Within r²SCAN, SrBiO2I in Cmcm (at 300 K) is found to have an intragrain lattice thermal conductivity along a for a grain size of 100 nm of 2.7 W/(m K), an intragrain lattice thermal conductivity along b for a grain size of 100 nm of 0.75 W/(m K) and a κ_L ∥ c (within one 100 nm grain) of 4.1 W/(m K). huntite-type neodymium iron borate (calculated at 600 K) was studied in r2SCAN+U, where its intragrain lattice thermal conductivity along a for a grain size of 100 nm equals 2.1 W/(m K), its intragrain lattice thermal conductivity along b for a grain size of 100 nm equals 2.1 W/(m K) and its κ_L ∥ c (within one 100 nm grain) equals 1.8 W/(m K). Within r2SCAN+rVV10, CdZnSe2 in P3m1 (at 300 K) is found to have an intragrain lattice thermal conductivity along a for a grain size of 100 nm of 3.4 W/(m K), an intragrain lattice thermal conductivity along b for a grain size of 100 nm of 3.4 W/(m K) and a κ_L ∥ c (within one 100 nm grain) of 2.5 W/(m K). LiBaAgGeS₄ in I-4 (calculated at 300 K) was studied in r²SCAN, where its intragrain lattice thermal conductivity along a for a grain size of 100 nm equals 0.85 W/(m K), its intragrain lattice thermal conductivity along b for a grain size of 100 nm equals 0.85 W/(m K) and its κ_L ∥ c (within one 100 nm grain) equals 0.71 W/(m K). Mg₂Zn₃SeS₄ in I-4m2 (calculated at 600 K) was studied in r²SCAN, where its intragrain lattice thermal conductivity along a for a grain size of 100 nm equals 4.6 W/(m K), its intragrain lattice thermal conductivity along b for a grain size of 100 nm equals 4.6 W/(m K) and its κ_L ∥ c (within one 100 nm grain) equals 2.1 W/(m K). Cs₂HfS₃ in Cmcm (calculated at 300 K) was studied in r2SCAN+rVV10, where its intragrain lattice thermal conductivity along a for a grain size of 100 nm equals 0.37 W/(m K), its intragrain lattice thermal conductivity along b for a grain size of 100 nm equals 0.48 W/(m K) and its κ_L ∥ c (within one 100 nm grain) equals 1.1 W/(m K). BaCO3 in Pmmn (at 300 K) was studied in r²SCAN, where its intragrain lattice thermal conductivity along a for a grain size of 100 nm equals 1.1 W/(m K), its intragrain lattice thermal conductivity along b for a grain size of 100 nm equals 1.4 W/(m K) and its κ_L ∥ c (within one 100 nm grain) equals 1.4 W/(m K). Ag₂Sc₂ZrS₆ in P-31m (calculated at 300 K) was studied in r²SCAN, where its intragrain lattice thermal conductivity along a for a grain size of 100 nm equals 1.1 W/(m K), its intragrain lattice thermal conductivity along b for a grain size of 100 nm equals 1.1 W/(m K) and its κ_L ∥ c (within one 100 nm grain) equals 0.50 W/(m K). Within r²SCAN, HoWB₄ in Pbam (calculated at 600 K) is found to have an intragrain lattice thermal conductivity along a for a grain size of 100 nm of 8.7 W/(m K), an intragrain lattice thermal conductivity along b for a grain size of 100 nm of 7.2 W/(m K) and a κ_L ∥ c (within one 100 nm grain) of 8.2 W/(m K). Ba3CoSb2O9 in P-3m1 (at 600 K) was studied in r2SCAN+U, where its intragrain lattice thermal conductivity along a for a grain size of 100 nm equals 2.2 W/(m K), its intragrain lattice thermal conductivity along b for a grain size of 100 nm equals 2.2 W/(m K) and its κ_L ∥ c (within one 100 nm grain) equals 1.9 W/(m K). FeVF₆ in R-3 (calculated at 600 K) was studied in r2SCAN+U, where its intragrain lattice thermal conductivity along a for a grain size of 100 nm equals 3.2 W/(m K), its intragrain lattice thermal conductivity along b for a grain size of 100 nm equals 3.2 W/(m K) and its κ_L ∥ c (within one 100 nm grain) equals 4.2 W/(m K). α-Y₂NCl₃ (calculated at 300 K) was studied in r²SCAN, where its intragrain lattice thermal conductivity along a for a grain size of 100 nm equals 0.99 W/(m K), its intragrain lattice thermal conductivity along b for a grain size of 100 nm equals 1.1 W/(m K) and its κ_L ∥ c (within one 100 nm grain) equals 2.5 W/(m K). BeO in P42/mnm (at 600 K) was studied in r²SCAN, where its intragrain lattice thermal conductivity along a for a grain size of 100 nm equals 38 W/(m K), its intragrain lattice thermal conductivity along b for a grain size of 100 nm equals 38 W/(m K) and its κ_L ∥ c (within one 100 nm grain) equals 72 W/(m K). Within r²SCAN, Ca₂MgF₆ in P4₂/mnm (calculated at 300 K) is found to have an intragrain lattice thermal conductivity along a for a grain size of 100 nm of 4.3 W/(m K), an intragrain lattice thermal conductivity along b for a grain size of 100 nm of 4.3 W/(m K) and a κ_L ∥ c (within one 100 nm grain) of 4.5 W/(m K). Within r2SCAN+U, Rb₂V₃O₈ in P4bm (calculated at 300 K) is found to have an intragrain lattice thermal conductivity along a for a grain size of 100 nm of 1.2 W/(m K), an intragrain lattice thermal conductivity along b for a grain size of 100 nm of 1.2 W/(m K) and a κ_L ∥ c (within one 100 nm grain) of 0.39 W/(m K). β-LVOP (calculated at 600 K) was studied in r2SCAN+U, where its intragrain lattice thermal conductivity along a for a grain size of 100 nm equals 1.8 W/(m K), its intragrain lattice thermal conductivity along b for a grain size of 100 nm equals 2.7 W/(m K) and its κ_L ∥ c (within one 100 nm grain) equals 2.0 W/(m K).